dissociation of adsorbed RuCl2(CO)3 to adsorbed RuCl2(CO)2 and CO on the Ru(0001) surface with NH preadsorbed at a coverage of 7.9 nm⁻², supercell area of 1.02 nm²; RPBE//rev-vdW-DF2 (remark: the barrier may be too high, as the path starts above the reactants' lowest state; the layer rearranges into a higher form than its reference, and a lower one may exist); apparent activation barrier, referenced to the gas-phase reactant: 0.02 eV; transition-state energy relative to that on the clean surface, both referenced to the gas phase: 2.52 eV
elementary step CH<sub>3</sub>CH<sub>2</sub>I* → CH<sub>2</sub>CH<sub>2</sub>I* + H* on N(CH<sub>3</sub>)<sub>2</sub>-covered Mo(110) with 4.5 preadsorbed N(CH<sub>3</sub>)<sub>2</sub> per nm², 1.12 nm² cell; rev-vdW-DF2 (remark: this method missed its lab check on clean surfaces' barriers; the layer rearranges into a higher form than its reference, and a lower one may exist; a lower path, on which other bonds change too, may exist; a reactant or product has no intact minimum); apparent activation barrier, referenced to the gas-phase reactant: 0.44 eV
reaction Ni(CH2CHCH2)(Cp)* → Ni(Cp)* + CH2CHCH2* on Ni-terminated δ-Ni2Si(100) (axes b < a < c) precovered with 2.9 N(CH3)2 per nm², 1.05 nm² cell; r2SCAN+rVV10//rev-vdW-DF2 (remark: the same calculation in rev-vdW-DF2 missed its lab check on clean surfaces' barriers; the surface itself rearranges; the layer rearranges into a higher form than its reference, and a lower one may exist); apparent activation barrier, referenced to the gas-phase reactant: -0.78 eV
WOF<sub>4</sub>(ads) → WF<sub>4</sub>(ads) + O(ads) on WSi<sub>2</sub>(112) (tetragonal, Si termination, Cl precoverage 6.4 nm⁻²), 1.24 nm² cell; RPBE//rev-vdW-DF2 (remark: the layer has a lower arrangement that the search missed; the saddle has no imaginary mode on a rigid slab; the surface itself rearranges; may include a further rebuilding of the surface); apparent activation barrier, referenced to the gas-phase reactant: 3.21 eV
dissociation of adsorbed AlI<sub>3</sub> into AlI<sub>2</sub>* and I* on the Al/Ni-terminated (110) surface of NiAl at an EtCp precoverage of 3.0 nm⁻², 1.64 nm² cell; rev-vdW-DF2 (remark: this method missed its lab check on clean surfaces' barriers; the saddle has no imaginary mode on a rigid slab; any barrier to entering the layer is left out); apparent activation barrier, referenced to the gas-phase reactant: -0.47 eV
the reaction Sc(acac)3* → Sc(CH3C(O)CHC(CH2)O)(acac)2* + H* on Al/Sc-terminated Al3Sc(111) precovered with 3.4 C2H5 per nm², 2.03 nm² cell, acac: acetylacetonate; rev-vdW-DF2 (remark: this method missed its lab check on clean surfaces' barriers; any barrier to entering the layer is left out); apparent activation barrier, referenced to the gas-phase reactant: -0.35 eV
HCOOH* → HCO* + OH* on the Ir(111) surface with 1.9 (EtCp) nm⁻² preadsorbed, 1.61 nm² cell; RPBE//rev-vdW-DF2 (remark: any barrier to entering the layer is left out); apparent activation barrier, referenced to the gas-phase reactant: 0.81 eV
reaction Co(iPr-amd)2* → Co(CH3CH(CH2)NC(CH3)NCH(CH3)CH3)(iPr-amd)* + H* on Co/Si-terminated CoSi(100) precovered with 2.6 CH3 per nm², 1.56 nm² cell, iPr-amd: N,N'-diisopropylacetamidinate; r2SCAN+rVV10//rev-vdW-DF2 (remark: the same calculation in rev-vdW-DF2 missed its lab check on clean surfaces' barriers; the energy of spin polarization is rev-vdW-DF2's; the slab's lower magnetic state isn't used; may be bound too weakly, as this method favours another spin); apparent activation barrier, referenced to the gas-phase reactant: -1.81 eV